Simulation summary

We ran HSE on NiPd$_3$In$_8$ (space group Pm-3m, #221) and found that its formation energy from the elements is -0.46 eV per atom.
When Ga4NP2As (space group Pm) is calculated with GGA-PBEsol, the formation energy from the elements is -0.28 eV per atom.
When Gd2MnCo2 (space group Immm) is calculated with MS-B86bl (remark: doubtful: it includes the strain energy of another functional's geometry), the formation energy from the elements is -0.08 eV per atom.
When SrPtGe$_3$ (space group I4mm, #107) is calculated with HSE, the formation energy from the elements is -0.66 eV per atom.
We ran N12 on Cd$_3$Zn$_2$STe$_4$ (space group R3m, #160) and found that its formation energy from the elements is -0.40 eV per atom.
When Ba5Se4Te (space group I4/m) is calculated with PET-OMat-S+D3(BJ) (machine-learned potential), the formation energy from the elements is -2.00 eV per atom.
We ran r2SCAN+D4 on AuLaO2 (space group P63/mmc) and found that its formation energy from the elements is -1.92 eV per atom.
When BaMg5P4 (space group P-3m1) is calculated with r²SCAN, the formation energy from the elements is -0.95 eV per atom.
We ran r²SCAN on Na$_2$GaI$_3$ (space group Immm, #71) and found that its formation energy from the elements is -1.20 eV per atom.
We ran PET-MAD-S 1.6 (machine-learned potential) on Ba$_2$MgCd$_3$Ge$_4$ (space group C222, #21) and found that its formation energy from the elements is -0.47 eV per atom.
When Ca$_3$InAsO$_3$ (space group P6$_3$/mmc, #194) is calculated with GGA-PBEsol, the formation energy from the elements is -1.66 eV per atom.
When strontium zinc oxide (space group Cmcm, #63) is calculated with PBEsol+D3(BJ) (remark: doubtful: it includes the strain energy of another functional's geometry), the formation energy from the elements is -2.25 eV per atom.
When Cu$_4$PtAl$_5$ (space group P4/mmm, #123) is calculated with PET-MAD-S 1.6 (machine-learned potential), the formation energy from the elements is -0.35 eV per atom.
We ran vdW-DF-cx on Sc$_3$Rh$_2$Zn (space group P4/mmm, #123) (remark: doubtful: it includes the strain energy of another functional's geometry) and found that its formation energy from the elements is -0.84 eV per atom.
When PdZr$_2$ (space group I4/mcm, #140) is calculated with BEEF-vdW, the formation energy from the elements is -0.43 eV per atom.
When RbLiCl$_2$ (space group P4/nmm, #129) is calculated with GGA-PBEsol, the formation energy from the elements is -1.92 eV per atom.
We ran GGA-PBEsol on Li$_2$ZnCl$_2$Br$_2$ (space group Cmmm, #65) and found that its formation energy from the elements is -1.47 eV per atom.
We ran rev-vdW-DF2 on Y$_2$CuAl$_3$ (space group P3m1, #156) and found that its formation energy from the elements is -0.49 eV per atom.
When Ti4CN (space group I-4m2) is calculated with OFR2 (remark: doubtful: it includes the strain energy of another functional's geometry), the formation energy from the elements is -1.10 eV per atom.
When CoPt$_2$ (space group Immm, #71) is calculated with DFT-LDA (remark: doubtful: it includes the strain energy of another functional's geometry), the formation energy from the elements is 0.00 eV per atom.
We ran HSE on Mg$_2$Sc$_6$N (space group Fm-3m, #225) (remark: doubtful: it includes the strain energy of another functional's geometry) and found that its formation energy from the elements is -0.49 eV per atom.
When In3Ga (space group I4/mmm) is calculated with r²SCAN, the formation energy from the elements is 0.07 eV per atom.
We ran DFT-LDA on La$_2$PTe (space group P4/mmm, #123) and found that its formation energy from the elements is -1.56 eV per atom.
We ran HSE on BaMgHg$_2$Al$_2$ (space group P-3m1, #164) and found that its formation energy from the elements is -0.30 eV per atom.